a (010)-oriented Ga3PAs2 surface (space group No. 9) (17.8 Å slab) was studied in DFT-r2SCAN, where its electron affinity (EA) equals 4.06 eV. Within DFT-HSE06, a (001)-oriented Nb4GeSe8 surface (space group No. 216) (10.4 Å slab) is found to have an electron affinity (EA) of 4.44 eV. a (100)-oriented CdZn2SeTe2 surface (space group No. 119) (8.6 Å slab) was studied in TASK, where its electron affinity (EA) equals 2.98 eV. The (110) surface of Ba2Se3 (space group I41md) (12.8 Å film) was studied in DFT-PBEsol, where its electron affinity (EA) equals 3.57 eV. Within DFT (LDA), a free-standing 2D crystal of Li2PdBr6 (space group No. 162) (N = 2 layers) is found to have an electron affinity (EA) of 5.86 eV. Within HISS, a neutral S antisite on the Te site (S_Te) (site 4 of 4) in a sheet of Ga6Te4SeS (60-atom host supercell) (remark: doubtful) is found to have an electron affinity (EA) of 3.49 eV. Within r2SCAN-L, a (0001) surface slab of AcAt3 (thickness of about 12 Å, with substitution of the outermost At by Br) is found to have an electron affinity (EA) of 2.72 eV. A free-standing 2D crystal of ScTeI (space group No. 59) (N = 2 layers) was studied in r2SCAN+rVV10, where its electron affinity (EA) equals 4.39 eV. A (311) surface slab of Li2O (thickness of about 14 Å, with substitution of the outermost Li by Ag) was studied in DFT-PBEsol, where its electron affinity (EA) equals 3.68 eV. a (100)-oriented Rb2PdH4 surface (space group No. 139) (9.0 Å slab) was studied in DFT-r2SCAN, where its electron affinity (EA) equals 1.78 eV. Within HISS, a neutral S antisite on the Se site (S_Se) in a sheet of SnSSe (24-atom host supercell) is found to have an electron affinity (EA) of 5.07 eV. Within MS1, a (010)-oriented Si3CSn2 surface (space group No. 8) (3.8 Å slab) is found to have an electron affinity (EA) of 4.02 eV. Within vdW-DF-cx, the (0001) surface of hexagonal YH3O3 (space group P63/m) (3.5 Å film) is found to have an electron affinity (EA) of 1.23 eV. a (11-20)-oriented ordered Hg0.6Zn0.4Te surface (space group No. 160) (9.0 Å slab) was studied in DFT (LDA), where its electron affinity (EA) equals 4.38 eV. Within DFT-r2SCAN, a (11-20)-oriented CaTiSb2 surface (space group No. 160) (6.0 Å slab) is found to have an electron affinity (EA) of 3.34 eV. a (100)-oriented SrMgGe surface (space group No. 62) (7.8 Å slab) was studied in DFT-HSE06, where its electron affinity (EA) equals 3.27 eV.